{"formula": "Rb2Mg(TeO3)2", "sg": "R-3m", "xc": "r2SCAN", "distance to the next valence band [eV]": 0.03}
{"formula": "Ca2Rh3IrSn4", "sg": "P-4m2", "xc": "r2SCAN", "absorption of a small sphere in water (400 to 700 nm) [μm²/μm³]": 27, "absorption of a small sphere in water (700 to 1350 nm) [μm²/μm³]": 5.3}
{"formula": "Sr₆Nb₂O₁₁", "sg": "P1, no. 1", "xc": "r2SCAN", "volume [Å³/atom]": 15.4}
{"formula": "InSbSe3", "sg": "Pnma", "xc": "r2SCAN+rVV10", "hole mass (along b) [m_e]": 0.55, "hole mass (along a) [m_e]": 1.4, "hole mass (along c) [m_e]": 1.9}
{"formula": "BiAsTe₃", "sg": "P2₁/m, no. 11", "xc": "r2SCAN+rVV10", "electron density of states mass [m_e]": 0.97, "effective density of conduction states at 300 K [per cm³]": 2.4e+19, "distance to the next conduction band [eV]": 0.27, "hole mass [m_e]": 0.54, "hole density of states mass [m_e]": 1.9, "effective density of valence states at 300 K [per cm³]": 6.7e+19}
{"formula": "HoPtIn", "sg": "P6̄2m, no. 189", "xc": "r2SCAN", "field gradient Vzz (In) [×10²¹ V/m²]": 3.86, "field gradient's asymmetry (In)": 0.84, "quadrupole coupling size (In) [MHz]": 72.1, "highest NQR line (In) [MHz]": 11.3}
{"formula": "PtSnTe", "sg": "Pca21", "xc": "HSE06 with spin–orbit coupling", "electron mass in the lightest direction [m_e]": 0.29, "electron mass in the heaviest direction [m_e]": 0.76, "electron density of states mass [m_e]": 0.46, "effective density of conduction states at 300 K [per cm³]": 7.8e+18, "hole mass [m_e]": 0.27, "hole mass in the lightest direction [m_e]": 0.19}
{"formula": "Sr2MgAg3Sn4", "sg": "P-4m2", "xc": "r2SCAN", "mean Bader basin volume (Sr) [Å³]": 21.0, "mean Bader basin volume (Mg) [Å³]": 7.6, "mean Bader basin volume (Ag) [Å³]": 26.0, "mean Bader basin volume (Sn) [Å³]": 32.8}
{"formula": "YH₂Br", "sg": "P3̄m1, no. 164", "xc": "r2SCAN+rVV10", "energy above hull [meV/atom]": 0.0, "cohesive energy [eV/atom]": 3.89, "density [g/cm³]": 4.54}
{"formula": "KTiSn2Cl8", "sg": "P2/m", "xc": "HSE06", "calculated band gap [eV]": 2.54}
{"formula": "K₃Pm₃NpS₈", "sg": "R3̄m, no. 166", "xc": "r2SCAN+rVV10", "hole mass (in the ab plane) [m_e]": 14, "hole mass (along c) [m_e]": 9.3}
{"formula": "Y₂Al", "sg": "P6₃/mmc, no. 194", "xc": "r2SCAN", "unscreened plasma energy of free electrons [eV]": 2.87, "least unscreened plasma energy over polarisations [eV]": 2.55, "lowest plasmon [eV]": 12.93, "plasmonic quality −ε1/ε2 at 633 nm": 0.09, "sunlight absorbed by an opaque piece [%]": 48, "daylight through a 10 nm film [%]": 34}